First-principles data

compound & symmetry & system & method & remark & result \\
\hline
carbon & Fd$\bar{3}$m, No. 227 & substitutional magnesium dopant next to a substitutional arsenic dopant, charge 0, spin 1/2, about C3v symmetry, nucleus: Mg with 9 C at 1.82 to 2.19 Å and 1 As at 2.19 Å, part of the defect, 2.19 Å from the atom with the most spin & DD-PBE0 on HSE06 geometries & - & magnesium-25 quadrupole coupling constant eQV_zz/h 19.7 MHz; spin-up minus spin-down electron count in the atom's Voronoi cell 0.045 electrons \\
wurtzite aluminium nitride & - & aluminum-site magnesium next to aluminum-site gallium, charge 0, spin 1/2, about Cs symmetry, nucleus: Mg with 4 N at 1.99 to 2.24 Å, part of the defect, 2.24 Å from the atom with the most spin & r²SCAN on HSE06 geometries & - & magnesium-25 quadrupole coupling constant eQV_zz/h 20.6 MHz; spin-up minus spin-down electron count in the atom's Voronoi cell 0.019 electrons \\
periclase (magnesium monoxide) & - & magnesium-site lithium next to magnesium-site lithium, charge 0, spin 1, about D2h symmetry, nucleus: Mg with 6 O at 2.07 to 2.12 Å, 2.12 Å from the atom with the most spin, mean of 4 alike & PBEsol on HSE06 geometries & HSE06, which gave the structure, may spread the hole too far; not a gapped ground state in this method & magnesium-25 quadrupole coupling constant eQV_zz/h 0.75 MHz; spin-up minus spin-down electron count in the atom's Voronoi cell -0.004 electrons \\
BN & F-43m & Mg on B's site next to interstitial H, charge +1, spin 1/2, about Cs symmetry, nucleus: Mg with 4 N at 1.83 to 1.86 Å, part of the defect, 1.86 Å from the atom with the most spin & DD-PBE0 on HSE06 geometries & probably depends on the cell's size & magnesium-25 quadrupole coupling constant eQV_zz/h -12.4 MHz; spin-up minus spin-down electron count in the atom's Voronoi cell 0.020 electrons \\
4H-carborundum & P6$_3$mc, No. 186 & silicon-site vanadium next to silicon-site magnesium, 4H polytype, charge +1, spin 1, on the hexagonal site of Si and the quasi-cubic site of Si, about Cs symmetry, nucleus: Mg with 4 C at 2.09 to 2.16 Å, part of the defect, 2.12 Å from the atom with the most spin & r²SCAN on HSE06 geometries & - & magnesium-25 quadrupole coupling constant eQV_zz/h -8.25 MHz; spin-up minus spin-down electron count in the atom's Voronoi cell 0.093 electrons \\
hafnium(IV) oxide & Pca2$_1$, No. 29 & hafnium-site silicon next to hafnium-site magnesium, charge -3, spin 1/2, about C1 symmetry, nucleus: Mg with 6 O at 2.11 to 2.27 Å, part of the defect, 3.19 Å from the atom with the most spin & DD-PBE0 on HSE06 geometries & the electron may be partly the host's own; the sign means little, as η is near 1 & magnesium-25 quadrupole coupling constant eQV_zz/h 4.40 MHz \\
β-trisilicon tetranitride & - & silicon-site phosphorus next to silicon-site magnesium, charge 0, spin 1/2, about C1 symmetry, nucleus: Mg with 4 N at 1.92 to 2.00 Å, part of the defect, 2.0 Å from the atom with the most spin & PBEsol on HSE06 geometries & the sign means little, as η is near 1 & magnesium-25 quadrupole coupling constant eQV_zz/h -6.76 MHz \\
β-gallium sesquioxide & C2/m, No. 12 & gallium-site magnesium next to gallium-site iron, charge +1, spin 3/2, on the Ga site with 6 O at a mean 2.00 Å and the Ga site with 6 O at a mean 2.00 Å, about C1 symmetry, nucleus: Mg with 6 O at 1.97 to 2.20 Å, part of the defect, 3.08 Å from the atom with the most spin & DD-PBE0 on HSE06 geometries & the ground state is unsure; the sign means little, as η is near 1 & magnesium-25 quadrupole coupling constant eQV_zz/h 8.36 MHz \\
ZB gallium monoarsenide & - & arsenic-site vacancy next to gallium-site magnesium, charge +1, spin 1/2, about C3v symmetry, nucleus: Mg with 3 As at 2.55 to 2.56 Å, part of the defect, 4.09 Å from the atom with the most spin & DD-PBE0 on HSE06 geometries & this charge is never the stable one; not fully relaxed & magnesium-25 quadrupole coupling constant eQV_zz/h 16.5 MHz; spin-up minus spin-down electron count in the atom's Voronoi cell 0.135 electrons \\